First-principles data

DFT-r2SCAN run on RbK2OF (P2_1/m) finished: conduction-band effective mass = 0.57 m0
r²SCAN+rVV10 run on SrYCuTe3 (Cmcm) finished: conduction-band effective mass = 0.55 m0
DFT-r2SCAN run on orthorhombic SrHfO3 (Pnma) finished: conduction-band effective mass = 0.73 m0
r²SCAN+U+rVV10 run on BaMoCl6 (R-3) finished: conduction-band effective mass = 1.50 m0
DFT-r2SCAN run on AgCuInCl6 (C2) finished: conduction-band effective mass = 2.90 m0
DFT-r2SCAN run on FrK2Sc(PO4)2 (P-3m1) finished: conduction-band effective mass = 1.70 m0
DFT-r2SCAN run on Ra2SrF6 (Immm) finished: conduction-band effective mass = 0.46 m0
r²SCAN+U run on Ra3Ti3O8 (P-1) finished: conduction-band effective mass = 1.40 m0
r²SCAN+rVV10 run on CsLiTl2Br8 (R32) finished: conduction-band effective mass = 0.61 m0
DFT-r2SCAN run on Zn2Ge2AsP3 (C2) finished: conduction-band effective mass = 0.34 m0
r²SCAN+U run on CrTi2F9 (C2) finished: conduction-band effective mass = 2.10 m0
r²SCAN+rVV10 run on TlAuPuSe3 (Cmcm) finished: conduction-band effective mass = 8.00 m0
DFT-r2SCAN run on BaSi4O9 (P-6c2) finished: conduction-band effective mass = 0.63 m0
r²SCAN+rVV10 run on (B2H4Br2)(H2) (P-1) finished: conduction-band effective mass = 1.80 m0
r²SCAN+U run on LiMn2TiO6 (P1) finished: conduction-band effective mass = 1.40 m0
r²SCAN+rVV10 run on KTlPaBr6 (P-31c) finished: conduction-band effective mass = 18.00 m0